Simulation summary

Task: estimate the r²SCAN+rVV10 result for the band of the antisymmetric C-H stretch of CH2 bonded to C and N (2 modes per cell) at the reacting site before the step O-H* + O-Hf(NEtMe)3* → (O)2Hf(NEtMe)2* + HNEtMe (earlier: Hf(NEtMe)4 binds at O-H and loses NEtMe as HNEtMe) on amorphous SiO2 with 4.1 OH/nm² (slab model with a cell area of 1.5 nm²) (remark: not checked against measurements; one small patch, and a learned potential made the glass).
Answer: absolute IR intensity A per cell (E-field perpendicular to the surface) 8.4 km/mol

Task: estimate the DFT (PBEsol) result for the band of the C-H stretch of CH3 bonded to N (one mode per cell) at the reacting site after the step Si-H* + Hf(NEtMe)4 → Si-NEtMe* + HfH(NEtMe)3 on Si(100)-(2×1), with one H on each dimer atom (1.2 nm² cell) (remark: not checked against measurements; the product may have lower forms).
Answer: absolute IR intensity A per cell (E-field perpendicular to the surface) 11 km/mol